First-principles data

[PBEsol] La3TlC (Pm-3m), neutral C vacancy, 35-atom cell: N(E) within ~0.4 eV of E_F = 0.743 states/eV per atom
[rMS-RPBEl] Np3Se4 (I-43d): N(E) within ~0.4 eV of E_F = 2.342 states/eV per atom, spin polarization near the Fermi level = 99.14 %, maximum local spin moment = 4.096 μ_B
[optB88-vdW] ScNbAs (P4/nmm), Ta at the Nb position, 1 out of 8: N(E) within ~0.4 eV of E_F = 0.663 states/eV per atom
[MS1] In2GeGa2Te5 (Cm), Pb at the Ga position (site 2 of 2), 1 out of 6: N(E) within ~0.4 eV of E_F = 0.323 states/eV per atom
[PBEsol] In2Al4N3P3 (P1): N(E) within ~0.4 eV of E_F = 0.130 states/eV per atom
[HSE06] SrPt2In3 (Cmcm): N(E) within ~0.4 eV of E_F = 0.294 states/eV per atom
[OFR2] SrMgAu5 (I-4m2), Pb at the Mg position, 1 out of 4: N(E) within ~0.4 eV of E_F = 0.328 states/eV per atom
[r²SCAN] La3CeCo2Ni2N2 (Fmmm): N(E) within ~0.4 eV of E_F = 0.789 states/eV per atom, spin polarization near the Fermi level = 12.53 %, maximum local spin moment = 1.271 μ_B
[LDA] BaLaAl2Ge2 (P-3m1), Ni at the Al position, 1 out of 8: N(E) within ~0.4 eV of E_F = 0.500 states/eV per atom
[HSE06] titanium diboride (TiB2) (P-3m1), Zr at the Ti position, 1 out of 18: N(E) within ~0.4 eV of E_F = 0.108 states/eV per atom
[PBEsol+U] NbMoO5 (P4/nmm), F substituting for O (next to 1 Nb), 1 in 20: N(E) within ~0.4 eV of E_F = 0.342 states/eV per atom
[HSE06] Nb2CuZn3 (P6_3/mmc), neutral missing Cu atom, 36 atoms/cell: N(E) within ~0.4 eV of E_F = 0.640 states/eV per atom
[HSE06] Sc10In3Te3 (P-62m), Al at the In position, 1 out of 6: N(E) within ~0.4 eV of E_F = 0.583 states/eV per atom
[HSE06] Sr2MnPt3Si4 (P-4m2), Ga at the Si position (site 3 of 3), 6.25% Ga-doped: N(E) within ~0.4 eV of E_F = 0.360 states/eV per atom, spin polarization near the Fermi level = 5.03 %, M_tot per cell = 15.32 μ_B, maximum local spin moment = 4.160 μ_B
[HSE06] La2Ru5Si4 (Fmmm), Au at the Ru position (site 2 of 3), 20% Au-doped: N(E) within ~0.4 eV of E_F = 0.341 states/eV per atom
[PBEsol] dinickel germanide (Ni2Ge) (P6_3/mmc), Ta at the Ge position, 8.33% Ta-doped: N(E) within ~0.4 eV of E_F = 0.559 states/eV per atom
[r2SCAN+rVV10] HfNi4 (I4/m): N(E) within ~0.4 eV of E_F = 1.079 states/eV per atom
[HSE06] FePd2Ni5 (Pbam), neutral antisite Fe on the Ni sublattice (site 3 of 3), 32 atoms/cell (remark: doubtful: the cells may be in different spin or electronic states, so their differences needn't come from the stated change): N(E) within ~0.4 eV of E_F = 0.297 states/eV per atom, spin polarization near the Fermi level = -42.63 %, M_tot per cell = 36.67 μ_B
[r²SCAN] ScCu3Ag2 (R3m): N(E) within ~0.4 eV of E_F = 0.522 states/eV per atom
[r2SCAN+rVV10] Ni2RhAl4 (I4/mmm): N(E) within ~0.4 eV of E_F = 0.773 states/eV per atom
[EV93] CrFe3Co4 (Fmm2) (remark: doubtful): N(E) within ~0.4 eV of E_F = 1.262 states/eV per atom, spin polarization near the Fermi level = -12.74 %, maximum local spin moment = 2.219 μ_B
[PBEsol] CoNi8 (I4/mmm), Pt at the Ni position (next to 1 Co and 11 Ni), 1 out of 24: N(E) within ~0.4 eV of E_F = 1.366 states/eV per atom, spin polarization near the Fermi level = -66.50 %, M_tot per cell = 19.8 μ_B, maximum local spin moment = 1.823 μ_B
[PBEsol] V15Co (Cmmm), neutral missing vanadium atom (site 2 of 7), 32 atoms/cell: N(E) within ~0.4 eV of E_F = 1.456 states/eV per atom
[r²SCAN] pentaniobium trisilicide (Nb5Si3) (Fmmm), Fe at the Si position (site 1 of 3), 1 out of 12: N(E) within ~0.4 eV of E_F = 0.410 states/eV per atom, spin polarization near the Fermi level = -11.44 %, M_tot per cell = 3.201 μ_B, maximum local spin moment = 2.916 μ_B